DFT results

ErMn2Si2 in I4/mmm, (100) surface, 5.7 Å film | PBEsol | E_surf: 2.18 J m⁻²
MoReS3Te in Pm | r2SCAN+D3(BJ) | average interlayer spacing: 6.534 Å